1. tetragonal Rb₂VCl₄Br₂ (space group I4/mmm, #139), Ba_Rb center, 1 out of 8: DFT-r2SCAN density of states within about 0.4 eV of the Fermi level 0.246 states/eV per atom, spin polarisation near the Fermi level 99.92 %, net spin moment of the cell 5 μB, largest spin moment on one atom 1.235 μB
2. trigonal In₂GeSTe₂ (space group P3m1, #156), neutral V_In center (next to 3 S and 3 Te), 24-atom supercell: r2SCAN+SOC density of states within about 0.4 eV of the Fermi level 0.246 states/eV per atom
3. monoclinic HfW₂TiSi₄ (space group Pm, #6): BEEF-vdW density of states within about 0.4 eV of the Fermi level 0.449 states/eV per atom
4. hexagonal SrPdP (space group P-6m2, #187): DFT-r2SCAN (remark: doubtful) density of states within about 0.4 eV of the Fermi level 0.414 states/eV per atom
5. tetragonal Ta₅GaSi₂ (space group I4/mcm, #140): SCAN+rVV10 density of states within about 0.4 eV of the Fermi level 0.264 states/eV per atom
6. trigonal InAl₅P₃As₃ (space group P3m1, #156), Sn_Al center (site 4 of 5), dopant: Sn, 20%: MS2 density of states within about 0.4 eV of the Fermi level 0.267 states/eV per atom
7. hexagonal Hf₂Mo₃Si (space group P6₃/mmc, #194), neutral Si_Hf center, 36-atom supercell: r2SCAN+D3(BJ) density of states within about 0.4 eV of the Fermi level 0.638 states/eV per atom
8. Ba2MgZn3Ga4 (space group C222): DFT-HSE06 density of states within about 0.4 eV of the Fermi level 0.442 states/eV per atom
9. tetragonal Ti₂WNi (space group P4/mmm, #123), neutral Ni_Ti center, 32-atom supercell: DFT-PBEsol density of states within about 0.4 eV of the Fermi level 0.981 states/eV per atom
10. trigonal AgZn₇Ga₄ (space group P-3m1, #164), neutral V_Zn center (site 1 of 4), 48-atom supercell: HSE03 density of states within about 0.4 eV of the Fermi level 0.292 states/eV per atom
11. CrAl (space group Imma), neutral Al-on-Cr antisite, 36-atom cell: DFT-r2SCAN (remark: doubtful) density of states within about 0.4 eV of the Fermi level 0.467 states/eV per atom, spin polarisation near the Fermi level -5.80 %, net spin moment of the cell 1.276 μB, largest spin moment on one atom 2.012 μB
12. monoclinic Ca₄Ag₃PdZn₂ (space group C2, #5): optB88-vdW density of states within about 0.4 eV of the Fermi level 0.529 states/eV per atom